PBEsol predicts that neutral V$_\text{O}$ (next to 2 Nb) in tetragonal lead titanium niobium oxide Pb$_2$TiNbO$_6$ [P4/mmm] (30-atom cell) has a mean outward shift of the defect site's first shell of neighbours of 0.057 Å and a largest shift of a host atom of 0.182 Å. r2SCAN gives a neutral Mg vacancy in MgScGaO4 [Imma] (28-atom cell) a mean outward shift of the defect site's first shell of neighbours of 0.164 Å and a largest shift of a host atom of 0.202 Å. LDA gives neutral Ga$_\text{Sb}$ (site 6 of 6) in trigonal ordered Ga$_{0.5}$Al$_{0.5}$Sb [P3m1] (36-atom cell) a mean outward shift of the defect site's first shell of neighbours of -0.173 Å and a largest shift of a host atom of 0.177 Å. PBE gives neutral S$_\text{Te}$ (next to 3 Cd and 1 Zn) in monoclinic Cd$_4$ZnS$_2$Te$_3$ [Cm] (30-atom cell) a mean outward shift of the defect site's first shell of neighbours of -0.227 Å and a largest shift of a host atom of 0.277 Å. PBEsol gives neutral V$_\text{Au}$ (6-fold site) in rhombohedral Au$_2$S$_3$I [R$\bar{3}$m] (24-atom cell) a mean outward shift of the defect site's first shell of neighbours of -0.366 Å and a largest shift of a host atom of 2.915 Å. PBEsol predicts that neutral V$_\text{Hf}$ in monoclinic hafnium oxide (24-atom cell) has a mean outward shift of the defect site's first shell of neighbours of 0.210 Å and a largest shift of a host atom of 0.672 Å. r2SCAN predicts that neutral V$_\text{B}$ in cristobalite-type boron arsenate (30-atom cell) has a mean outward shift of the defect site's first shell of neighbours of -0.086 Å and a largest shift of a host atom of 0.709 Å. PBE gives neutral V$_\text{Ge}$ in β-germanium nitride [P6$_3$/m] (28-atom cell) a mean outward shift of the defect site's first shell of neighbours of 0.024 Å and a largest shift of a host atom of 0.359 Å. r2SCAN+rVV10 predicts that neutral V$_\text{Ge}$ (site 2 of 2) in rhombohedral Ge$_2$BiSbTe$_5$ [R3m] (36-atom cell) has a mean outward shift of the defect site's first shell of neighbours of 0.055 Å and a largest shift of a host atom of 0.340 Å. r2SCAN+D3(BJ) predicts that neutral V$_\text{Se}$ in trigonal selenium (27-atom cell) has a mean outward shift of the defect site's first shell of neighbours of -0.332 Å and a largest shift of a host atom of 0.409 Å. PBE+D3(BJ) gives neutral V$_\text{Mo}$ (next to 3 Se and 3 Te) in trigonal ordered MoSe$_{1.5}$Te$_{0.5}$ [P3m1] (24-atom cell) a mean outward shift of the defect site's first shell of neighbours of -0.086 Å and a largest shift of a host atom of 0.133 Å. PBEsol gives neutral V$_\text{Si}$ in trigonal ordered Ge$_{0.875}$Si$_{0.125}$ [P3m1] (32-atom cell) a mean outward shift of the defect site's first shell of neighbours of -0.243 Å and a largest shift of a host atom of 0.606 Å. PBEsol gives neutral V$_\text{Ta}$ in monoclinic ordered Ta$_{0.5}$Nb$_{0.5}$W [P2/m] (32-atom cell) a mean outward shift of the defect site's first shell of neighbours of -0.077 Å and a largest shift of a host atom of 0.109 Å. PBE predicts that neutral V$_\text{N}$ (site 2 of 2) in hexagonal In$_3$N$_2$As [P6$_3$mc] (36-atom cell) has a mean outward shift of the defect site's first shell of neighbours of -0.050 Å and a largest shift of a host atom of 0.202 Å. PBE gives neutral Se$_\text{S}$ in trigonal ordered HgS$_{0.5}$Se$_{0.5}$ [P3m1] (36-atom cell) a mean outward shift of the defect site's first shell of neighbours of 0.086 Å and a largest shift of a host atom of 0.088 Å. rev-vdW-DF2 gives neutral V$_\text{Te}$ in hexagonal MoSeTe [P$\bar{6}$m2] (24-atom cell) a mean outward shift of the defect site's first shell of neighbours of -0.098 Å and a largest shift of a host atom of 0.129 Å. PBEsol predicts that a neutral Sb-on-Co antisite in CoSbS [P213] (24-atom cell) has a mean outward shift of the defect site's first shell of neighbours of 0.279 Å and a largest shift of a host atom of 0.373 Å. PBEsol predicts that neutral V$_\text{Si}$ in orthorhombic silica [Fddd] (36-atom cell) has a mean outward shift of the defect site's first shell of neighbours of -0.183 Å and a largest shift of a host atom of 0.772 Å. PBE gives neutral V$_\text{Si}$ (next to 3 Ge and 1 Si) in orthorhombic ordered Si$_{0.5}$Ge$_{0.5}$ [Pmm2] (32-atom cell) a mean outward shift of the defect site's first shell of neighbours of -0.157 Å and a largest shift of a host atom of 0.212 Å. PBE gives neutral V$_\text{Rb}$ in trigonal rubidium hexafluorostannate [P$\bar{3}$] (27-atom cell) a mean outward shift of the defect site's first shell of neighbours of 0.070 Å and a largest shift of a host atom of 0.236 Å. PBE+D3(BJ) predicts that neutral V$_\text{Hf}$ (site 1 of 2) in trigonal ordered Hf$_{0.6}$Zr$_{0.4}$Se$_2$ [P$\bar{3}$m1] (45-atom cell) has a mean outward shift of the defect site's first shell of neighbours of -0.106 Å and a largest shift of a host atom of 0.144 Å. PBEsol predicts that neutral N$_\text{C}$ in orthorhombic TaWCN [Pmm2] (32-atom cell) has a mean outward shift of the defect site's first shell of neighbours of 0.004 Å and a largest shift of a host atom of 0.011 Å. r2SCAN gives neutral V$_\text{N}$ in hexagonal molybdenum mononitride [P6$_3$/mmc] (32-atom cell) a mean outward shift of the defect site's first shell of neighbours of -0.009 Å and a largest shift of a host atom of 0.058 Å. PBE gives neutral Nb$_\text{Cr}$ in C15 NbCr$_2$ [Fd$\bar{3}$m] (24-atom cell) a mean outward shift of the defect site's first shell of neighbours of 0.081 Å and a largest shift of a host atom of 0.081 Å.